When the reaction Mo((CH3)3CN)2Cl2* → Mo((CH3)3CN)2Cl* + Cl* on Mo(110) precovered with 11.4 H per nm² (1.75 nm² cell) is calculated with harmonic transition-state theory on optB88-vdW//rev-vdW-DF2 (remark: the same calculation in rev-vdW-DF2 missed its lab check on clean surfaces' barriers; the barrier may be too high, as the path starts above the reactants' lowest state; may be too fast, as any rise to the separated fragments isn't counted), the 200 °C forward rate constant, log10(k/s⁻¹) is 6.9, the 300 °C forward rate constant, log10(k/s⁻¹) is 7.9, the 400 °C forward rate constant, log10(k/s⁻¹) is 8.6 and the log₁₀ of the reaction probability per gas-surface collision at 300 °C, without blocking by the layer is 0.0.

When the dissociation of Mo(NH3)(PF3)4* into Mo(PF3)4* and NH3* on Mo/N-terminated β-Mo2N(001) is calculated with optB88-vdW//rev-vdW-DF2 (remark: this method puts whole depositions too far uphill; the program warned about an electronic state), the ΔrE for separately adsorbed species is -1.49 eV.

We ran HSE06 on r2SCAN+rVV10 geometries on a single NbOCl2 sheet adopting the NbOI2 crystal structure (at -1% biaxial strain, in a form with no polar shift, on the polar form's lattice) (remark: not checked against measurements) and found that its energy referenced to the polar configuration is 26.49 meV per 8-atom cell.

We ran HSE on Cu on Si's site in 3C-SiC (space group F-43m) (3C polytype, charge 0, spin 3/2, about Td symmetry) and found that its N↑ − N↓ summed over all C atoms is 2.18 electrons, its N↑ − N↓ summed over all Cu atoms is 0.67 electrons and its N↑ − N↓ summed over all Si atoms is 0.15 electrons.

We ran r2SCAN+rVV10 on the germanium (111) surface, fully chlorine-terminated with one Cl per top Ge atom, after adsorbing 6.4 Cl per nm² (1.25 nm² cell) (remark: a rebuilt layer, which a real surface needn't reach) and found that its mean net atomic charge (Bader) of added Cl with 1 Ge neighbors is -0.51 e and its ⟨d(Cl–Ge)⟩ for added Cl bonded to 1 Ge is 2.150 Å.

When a Zn atom (bonded to 4 O; 3.15 Å from the defect) at interstitial H (charge +1; as a hydroxyl; nearest metals Zn at 2.4 Å, Zn at 2.4 Å, Zn at 2.5 Å, In at 2.8 Å and Ga at 2.8 Å) in amorphous In-Ga-Zn oxide (In:Ga:Zn = 1:3:6) is calculated with HSE06 on r2SCAN geometries (remark: such values missed their lab check; a learned potential made the glass; includes a lasting rearrangement of the glass), the C_Q(⁶⁷Zn) is 8.9 MHz.

When a Hf atom (bonded to 6 O at 2.06 to 2.36 Å and 1 N at 2.51 Å; 2.6 Å from the defect's centre; 2.9 Å into the amorphous HfO2 from the electrode's outer plane) at H on O's site (1.9 Å into the amorphous HfO2 from the electrode's outer plane) in a stack of TaN(001)/a-HfO2/TaN(001) stack with 4.8 extra O atoms per nm² is calculated with PBEsol ΔSCF on r2SCAN geometries (remark: atoms' shifts narrowly missed their lab check; one small model of the interface; the stack has a lower, rebuilt form; includes a wider rearrangement of the stack; atoms move off their sites; the oxide's binding energies are probably too high), the Hf 4f binding energy relative to gas-phase HfF4 (solid referenced to the Fermi level, gas to the vacuum level) is -8.17 eV.

We ran r²SCAN on a Ga atom (bonded to 4 O; 2.66 Å from the defect) at interstitial H (charge +1; as a hydroxyl; nearest metals Ga at 2.3 Å, Ga at 2.5 Å, Ga at 2.5 Å, Ga at 2.7 Å and Zn at 2.8 Å) in amorphous ternary oxide containing gallium and zinc in a mole ratio of 2 to 1 (remark: such values missed their lab check; a learned potential made the glass; includes a lasting rearrangement of the glass) and found that its nuclear quadrupole coupling constant C_Q of ⁷¹Ga is 15.4 MHz and its EFG asymmetry parameter η is 0.83.

When a F–Lu defect pair (F(O)–Lu(Hf)) in m-hafnium dioxide (charge -1, spin 1/2, on the O site with 3 Hf at a mean 2.08 Å, about C1 symmetry) is calculated with DD-PBE0 on HSE06 geometries, the N↑ − N↓ summed over all F atoms is 0.01 electrons, the N↑ − N↓ summed over all Hf atoms is 0.63 electrons, the N↑ − N↓ summed over all Lu atoms is 0.00 electrons and the N↑ − N↓ summed over all O atoms is 0.36 electrons.

We ran LAK on r2SCAN geometries on a Ga atom (bonded to 5 O at 1.86 to 2.04 Å) in a-In–Ga–Zn–O with cation ratio In:Ga:Zn = 1:2:1 (defect-free, quenched sample 8) (remark: such values missed their lab check; a learned potential made the glass) and found that its nuclear quadrupole coupling constant C_Q of ⁷¹Ga is 9.4 MHz.

We ran RPBE//rev-vdW-DF2 on the reaction AlH2(acac)* → AlH(acac)* + H* on Al/Ru-terminated RuAl(110) (acac: acetylacetonate) (remark: this method puts whole depositions too far uphill) and found that its ΔrE for separately adsorbed species is 0.18 eV.

When one N atom on free-standing monolayer h-BN, 21.8° tilt grain boundary (pentagons and heptagons, B–B bonds) (the relaxed defect's two sides differ, and one is called the upper) is calculated with HSE06-D3(BJ) on r2SCAN+rVV10 geometries (remark: r2SCAN+rVV10 missed the one such barrier measured; bonds of the sheet break open; only between two bound sites, not for getting free; leaving the opening costs more; changing places with one of the sheet's atoms may be far easier; partly strain, at r2SCAN+rVV10's lattice constant), the barrier to pass through the sheet from where it lands, from above is 3.00 eV and the barrier to pass through the sheet from where it lands, from below is 2.14 eV.

We ran LAK on r2SCAN geometries on an In atom (neighbours O at 2.11, 2.14, 2.20 and 2.53 Å; nearest metal In at 3.30 Å; 2.01 Å from the defect) with the most spin in its sphere at an O vacancy holding one H (charge 0; as H on metal; the missing O was bonded to 2 In and 1 Ga; nearest metals In at 2.0 Å, Ga at 2.2 Å, Ga at 2.9 Å, In at 3.3 Å and In at 3.6 Å) in amorphous ternary oxide containing indium and gallium in a mole ratio of 3 to 1 (remark: not checked against measurements; a learned potential made the glass; it may ionize in a larger cell; the isotropic part lacks core polarization; this form is never the stable one in HSE06) and found that its isotropic hyperfine parameter a for In-115 is 7021 MHz, its smallest-magnitude eigenvalue of the In-115 hyperfine matrix is 6943 MHz, its middle eigenvalue of the In-115 hyperfine matrix (ordered by magnitude) is 6953 MHz and its ¹¹⁵In hyperfine coupling tensor principal component (largest in magnitude) is 7167 MHz.

When the band of the bend of OH bonded to Si (mixed with the Si-O stretch of OH bonded to Si; 2 modes per cell) at the reacting site after the step O-HfI3* + H2O → O-HfI2(OH)* + HI (earlier: HfI4 binds at O-H and loses I as HI) on hydroxylated α-cristobalite SiO2(101) (single silanols, 4.9 OH/nm²) (1.6 nm² cell) is calculated with rev-vdW-DF2 (remark: not checked against measurements; the product may have lower forms), the surface-normal component of the infrared intensity per cell is 120 km/mol.

When a Cu–Li defect pair (Cu(Zn)–Li(Zn)) in wurtzite zinc(II) oxide (space group P63mc) (charge 0, spin 1, about Cs symmetry, nucleus: O with 1 Cu at 1.85 Å, 2 Zn at 1.97 Å and 1 Li at 2.17 Å, 1.85 Å from the atom with the most spin) is calculated with HSE, the Fermi contact hyperfine coupling a_iso of ¹⁷O is -18.2 MHz, the axial component of the ¹⁷O hyperfine tensor, (A∥ − A_iso)/2 is -21.9 MHz, the ¹⁷O quadrupolar coupling constant CQ is -5.05 MHz, the EFG asymmetry parameter η is 0.72, the ∫(ρ↑ − ρ↓) dV over the atom's Voronoi cell is 0.315 electrons and the site-projected net spin of s character (PAW sphere) is 0.007 electrons.

When the first transition state in the aqueous oxidation of the Si-Si bond of Si(OH)F-Si on an edge of a ten-atom cage cut from silicon and capped with H, as on a (100) face (a cluster model of silicon) by H2O2 with NH3 (3 further explicit waters, etchant at 1 mol/L, its parts already together, multistep oxidation; at this point: Si-O forms and H transfer) is calculated with ωB97M-V/SMD//B3LYP-D4, the Si–Si(leaving group) Wiberg bond index is 0.92, the IAO partial charge of the central Si is 1.14 e, the net atomic charge of the leaving Si from IAO population analysis is -0.02 e and the Wiberg bond index of the forming Si–O bond is 0.17.

We ran HISS on Sb incorporated on the Ga sublattice (Sb(Ga)) in cubic gallium(III) arsenide (net spin 1 μB at charge +1 and 0 μB at charge 0) (remark: such values missed their lab check) and found that its ΔE_rel at q = +1, initial geometry q = 0 is 0.18 eV, its Huang–Rhys factor on the q = +1 potential energy surface, starting from the q = 0 structure is 17, its effective mode energy in charge state +1, one-dimensional +1/0 configuration coordinate is 10 meV, its ΔE_rel at q = 0, initial geometry q = +1 is 0.15 eV, its Huang–Rhys factor on the q = 0 potential energy surface, starting from the q = +1 structure is 13 and its effective mode energy in charge state 0, one-dimensional +1/0 configuration coordinate is 10 meV.

We ran GGA-PBEsol on the band of the symmetric C-H stretch of CH2 bonded to two C (mixed with the C-H stretch of CH2 bonded to two C; one mode per cell) at the reacting site after the step Ru(chd)(CO)3 → Ru(chd)(CO)2* + CO (chd = 1,3-cyclohexadiene) on β-Si3N4(0001) with surface densities of 6.0 nm⁻² for NH2 and 6.0 nm⁻² for NH (1.5 nm² cell) (remark: the product may have lower forms) and found that its mean length of the bonds involved in the stretch is 1.110 Å.

We ran DD-PBE0 on HSE06 geometries on a C–Cu defect pair (C(O)–Cu(i)) in corundum (aluminium oxide) (charge +1, spin 1, about C1 symmetry, nucleus: Al with 5 O at 1.83 to 2.03 Å and 1 C at 2.11 Å, 2.11 Å from the atom with the most spin) and found that its quadrupole coupling constant CQ(²⁷Al) is -4.33 MHz and its ∫(ρ↑ − ρ↓) dV over the atom's Voronoi cell is 0.061 electrons.

When the recoil ejection of Si from the surface of Si0.5Ge0.5(100)-(2×1) fully H-terminated on the dimers, with 6.5 F per nm² on former H sites (kick along the outward normal to the Si atom and not to its ligands, which has 3 Si-F and 1 Si-Ge bonds to the surface or its ligands and lies 0.98 Å below the highest atom, 1.22 nm² cell at 0 K, one trajectory after a recoil of 5.487 eV, the departing fragment being the kicked atoms with any ligands that hung on them, less any that have broken away) is calculated with r2SCAN molecular dynamics, the restoring (binding) force on the ejecting fragment at 29.43 fs is 0.76 eV/Å and the restoring (binding) force on the ejecting fragment at 58.85 fs is 0.13 eV/Å.

When Zn on Ga's site next to interstitial H in zinc-blende GaP (space group F-43m) (charge -1, spin 1/2, about Cs symmetry, nucleus: P with 4 Ga at 2.36 to 2.38 Å, 2.38 Å from the atom with the most spin) is calculated with r2SCAN on HSE06 geometries (remark: this charge is never the stable one), the ∫(ρ↑ − ρ↓) dV over the atom's Voronoi cell is 0.055 electrons.

We ran r²SCAN on the Ni self-interstitial (Ni(i)) in Ni2Si (dinickel silicide) (space group Pnma) (remark: this method missed its lab check on diffusion in compounds; the path runs obliquely to this direction) and found that its migration energy along a is 0.29 eV and its activation energy for diffusion along a (formation + migration), stoichiometric crystal at 300 °C is 3.62 eV.

We ran a mean-field microkinetic model on rev-vdW-DF2 (worse than guessing on published processes) on the Ir(hfac)(CO)2/N2H4 thermal ALD process for Ir on Ir(111) (doses: 10 Pa for 2 s then 100 Pa for 10 s, with 5 s purges, hfac: hexafluoroacetylacetonate) (remark: this model missed its lab check; the model has no sink for the precursor's carbon, so any that stays limits growth; self-limited growth, with solid C favoured) and found that its net Ir atom uptake per ALD cycle at 200 °C is 0.66 atoms/nm² and its net Ir atom uptake per ALD cycle at 300 °C is 2.1 atoms/nm².

When a freestanding 1.23-nm-thick (001)-oriented thin film of PdSi (palladium monosilicide) (space group Pnma) (16 atomic layers, both faces Si-terminated and cut 0.73 Å above the next Pd layer, 300 K, current along [100]) is calculated with PBEsol + non-self-consistent spin-orbit coupling on rescaled r2SCAN geometries (remark: not checked against measurements), the ballistic conductance divided by width (Gb/W) is 6.15 G₀/nm, the ballistic conductance per unit area is 0.390 ×10¹⁵ S/m², the ballistic conductance per area normalized to the bulk value is 0.649 and the σ/σ_bulk (same constant τ) is 0.391.